DFT results

HSE run on orthorhombic V2O5 (space group Pmmn, no. 59) (remark: doubtful: it relaxed to a cell whose proportions differ from the given one's by over 8%) finished: theoretical widest gap near the Fermi level = 3.730 eV, theoretical gap between filled and empty levels = 3.730 eV [lab value: optical gap 2.2 eV (orthorhombic, single crystal, optical absorption edge)]
HISS run on barium strontium oxide (Ba2SrO3) (space group Fddd, no. 70) finished: theoretical widest gap near the Fermi level = 4.287 eV, theoretical gap between filled and empty levels = 4.287 eV
r²SCANh run on Ga4GeSb2Se (space group I-42m) finished: theoretical widest gap near the Fermi level = 0.840 eV, theoretical gap between filled and empty levels = 0.840 eV
vdW-DF-cx run on Li2BaSiTe4 (space group I-42m, no. 121), neutral lithium-on-silicon antisite defect (Li_Si), 32-atom cell (remark: doubtful: the moment doesn't fit the electron count, so bands are partly filled on this k-mesh) finished: theoretical widest gap near the Fermi level = 1.169 eV, theoretical gap between filled and empty levels = 0.000 eV
HSE run on RbNa2Bi (space group Pmmn), As substituting for Bi, 12.5% As finished: theoretical widest gap near the Fermi level = 0.255 eV, theoretical gap between filled and empty levels = 0.255 eV
HSE run on Ag2ZnGeTe4 (space group I-4, no. 82) (remark: doubtful) finished: theoretical widest gap near the Fermi level = 0.915 eV
M06-SX run on Bi2Sb4Se3Te6 (space group P1, no. 1) finished: theoretical widest gap near the Fermi level = 0.689 eV, theoretical gap between filled and empty levels = 0.689 eV
GGA-PBEsol run on ordered Mg0.5Hg0.5Se (space group Pmn21, no. 31), iodine incorporated on the selenium sublattice (I_Se) (next to 1 Hg and 3 Mg), 1 in 16 finished: theoretical widest gap near the Fermi level = 0.365 eV, theoretical gap between filled and empty levels = 0.000 eV
r²SCAN run on tetragonal AgInS2, zirconium incorporated on the indium sublattice (Zr_In), 12.5% Zr (remark: doubtful: the moment doesn't fit the electron count, so bands are partly filled on this k-mesh) finished: theoretical widest gap near the Fermi level = 1.047 eV, theoretical gap between filled and empty levels = 0.000 eV [lab value: undoped AgInS2 (tetragonal chalcopyrite, I-42d): band gap 1.87 eV]
MS-B86bl run on Ga3Al19In2Sb24 (space group P3), far pair finished: theoretical widest gap near the Fermi level = 0.636 eV, theoretical gap between filled and empty levels = 0.636 eV
HISS+SOC run on Pb3O4 (space group P42/mbc), Ge substituting for Pb (3-fold site), 1 in 12 finished: theoretical widest gap near the Fermi level = 2.005 eV, theoretical gap between filled and empty levels = 2.005 eV [lab value: undoped Pb3O4 (red lead, P42/mbc): band gap 2.14 eV]
DD-r²SCANH run on CaSn2O4 (space group Imma), As substituting for Sn (2-fold site), 25% As finished: theoretical widest gap near the Fermi level = 2.474 eV, theoretical gap between filled and empty levels = 2.474 eV, net spin moment of the cell = 1 μB, largest spin moment on one atom = 0.201 μB
r²SCAN run on indium gallium aluminum antimonide (InGa3Al2Sb6) (space group C2, no. 5), neutral aluminum-on-gallium antisite defect (Al_Ga) (site 2 of 3), 36-atom cell finished: theoretical widest gap near the Fermi level = 0.777 eV, theoretical gap between filled and empty levels = 0.777 eV
r²SCAN run on InGa7PSb7 (space group Cm, no. 8), silicon incorporated on the gallium sublattice (Si_Ga) (site 6 of 7), 1 in 14 finished: theoretical widest gap near the Fermi level = 0.232 eV, theoretical gap between filled and empty levels = 0.000 eV
HSE run on Ga2TeSe, neutral Se vacancy in a sheet, 32-atom cell finished: theoretical widest gap near the Fermi level = 1.215 eV, theoretical gap between filled and empty levels = 1.215 eV
LAK run on Mg2SiTe4 (space group I-42m), neutral Si vacancy, 56-atom cell finished: theoretical widest gap near the Fermi level = 1.146 eV, theoretical gap between filled and empty levels = 1.146 eV
GGA-PBEsol run on ordered ZnSe0.375Te0.625 (space group P3m1, no. 156), antimony incorporated on the selenium sublattice (Sb_Se) (site 3 of 3), 1 in 9 (remark: doubtful) finished: theoretical widest gap near the Fermi level = 0.414 eV
HSE run on monoclinic In2Ge2O7, tantalum incorporated on the germanium sublattice (Ta_Ge), 1 in 8 finished: theoretical widest gap near the Fermi level = 3.614 eV, theoretical gap between filled and empty levels = 0.000 eV [lab value: undoped In2Ge2O7 (C2/m): band gap 4.43 eV]
HSE run on ScZn3AlO6 (space group R3m), neutral O vacancy (site 6 of 6), 33-atom cell finished: theoretical widest gap near the Fermi level = 2.099 eV, theoretical gap between filled and empty levels = 2.099 eV
AK13 run on Be2Zn5S4Se3 (space group R3m, no. 160), neutral zinc-site vacancy (V_Zn) (site 4 of 5), 56-atom cell finished: theoretical widest gap near the Fermi level = 3.375 eV, theoretical gap between filled and empty levels = 0.000 eV
r²SCAN run on 3R-CuAlO2, iron incorporated on the copper sublattice (Fe_Cu), 25% Fe (remark: doubtful: the run may have ended in a false, metastable or unconverged electronic or spin state) finished: theoretical widest gap near the Fermi level = 0.489 eV, theoretical gap between filled and empty levels = 0.000 eV
HSE06+D3(BJ) run on calcium tin sulfide (CaSn2S5) (space group Pmmn, no. 59), neutral sulfur-site vacancy (V_S) (4-fold site), 32-atom cell finished: theoretical widest gap near the Fermi level = 1.927 eV, theoretical gap between filled and empty levels = 1.927 eV
HSE run on gold gallium telluride (AuGaTe2) (space group I-42d, no. 122), neutral gold-site vacancy (V_Au), 32-atom cell finished: theoretical widest gap near the Fermi level = 0.539 eV, theoretical gap between filled and empty levels = 0.000 eV
HISS run on CdSnSiO5 (space group C2/c, no. 15), gallium incorporated on the silicon sublattice (Ga_Si), 1 in 4 finished: theoretical widest gap near the Fermi level = 2.774 eV, net spin moment of the cell = 1 μB, largest spin moment on one atom = 0.447 μB